formula	symmetry	system	functional	remark	B0 [GPa]	observed
WSiGe	Pmmn	superlattice with a 2 + 2 repeat	SevenNet-0 (machine-learned potential)	-	176	-
LiGaSeS	P2/c	superlattice with a 2 + 2 repeat	PET-OMAD-S+D3(BJ) (machine-learned potential)	-	61	-
zinc-blende GaP	F-43m	-	GFN1-xTB (tight binding)	-	69	bulk modulus = 89.3 GPa
Ta4Si3Ge	Pmmm	-	PET-MAD-S 1.6 (machine-learned potential)	-	172	-
GaSb	-	-	PET-MAD-S 1.6 (machine-learned potential)	-	49	bulk modulus = 56.4 GPa
GaSbAl2N2As2	P3m1	superlattice with a 1 + 1 repeat	MACE-MPA-0 (machine-learned potential)	-	80	-
Nb2CO	R-3m	-	MACE-MPA-0 (machine-learned potential)	-	195	-
YInAlN3	P3m1	-	SevenNet-0 (machine-learned potential)	-	181	-
Mg3O2S	P-3m1	-	SevenNet-l3i5 (machine-learned potential)	-	121	-
CoNiPd	P3m1	-	EAM (force field)	-	160	-
PtNi2Cu	P3m1	-	PET-OMat-S (machine-learned potential)	-	193	-
In2IBr	C2/m	superlattice with a 2 + 2 repeat	PET-OMat-S+D3(BJ) (machine-learned potential)	-	18	-
HfTiCN	Pm	superlattice with a 2 + 2 repeat	PET-OMat-S (machine-learned potential)	-	244	-
Ta4MoWCo2	P4/nmm	superlattice with a 2 + 2 repeat	PET-OMat-S (machine-learned potential)	-	203	-
AlBNAs	P3m1	-	DFT (PBE)	-	145	-
Ti2Ta2Si3Ge	Pm	-	PET-MAD-S 1.6 (machine-learned potential)	-	147	-
PdNiSe4	P2/m	-	DFT (PBE)	-	48	-
Pd2SiGe	P2_1/c	superlattice with a 2 + 2 repeat	PET-OMat-S (machine-learned potential)	-	130	-
Mg3AsP	Cmme	1 + 1 superlattice	DFT (PBEsol)	-	55	-
CrFeTe2	Pmma	superlattice with a 1 + 1 repeat	SevenNet-l3i5 (machine-learned potential)	not the ground state	50	-
In3Ga3P2As2Sb2	Pmm2	superlattice with a 1 + 1 repeat	PET-MAD-S 1.6+D3(BJ) (machine-learned potential)	-	59	-
Mg4SiGe	P4/nmm	superlattice with a 2 + 2 repeat	DFT (PBEsol)	-	55	-
Fe2PdPtNi4	Pm	superlattice with a 2 + 2 repeat	MACE-MPA-0 (machine-learned potential)	-	198	-
Co3SiGe	P3m1	superlattice with a 2 + 2 repeat	PET-OMat-S (machine-learned potential)	-	175	-
GeNbCSn	P3m1	-	PET-MAD-S 1.6 (machine-learned potential)	doubtful: it relaxed to a cell whose proportions differ from the given one's by over 8%	88	-
PdPtGeSi	Pm	superlattice with a 1 + 1 repeat	MACE-MPA-0 (machine-learned potential)	-	145	-
NaAgAu2O2	Cmme	superlattice with a 1 + 1 repeat	DFT (PBEsol)	-	63	-
HfZrCoP	Pm	1 + 1 superlattice	MACE-MPA-0 (machine-learned potential)	-	139	-
Hg4Se2TeS	P3m1	1 + 1 superlattice	MACE-MPA-0 (machine-learned potential)	-	39	-
Ru4CuNi	P-3m1	superlattice with a 1 + 1 repeat	PET-OMat-S (machine-learned potential)	-	228	-
CoNiAsP	P-3m1	superlattice with a 2 + 2 repeat	SevenNet-0 (machine-learned potential)	-	167	-
Ba4BiSb	P4/mmm	superlattice with a 2 + 2 repeat	WC	-	29	-